DFT-r2SCAN gives Tl₂VF₆ (space group Fm-3m) (+1.6% uniaxial strain parallel to [111]) (remark: doubtful: the cells may be in different spin or electronic states, so their differences needn't come from the stated change) a N(E) within ~0.2 eV of E_F of 0.592 states/eV per atom, a largest local magnetic moment (spin contribution) of 0.872 μB and an E_strained − E_unstrained of -8.304 meV/atom.
DFT-r2SCAN gives InNbO₄ (indium niobate) (space group Pnc2) a cell parameter a of 5.200 angstrom, a lattice parameter b of 4.831 angstrom, a cell length c of 5.807 angstrom, a crystallographic density D_x of 6.186 g/cm^3, an average distance from each atom to its closest neighbor of 1.941 angstrom and a minimum first-shell distance around O of 1.875 angstrom.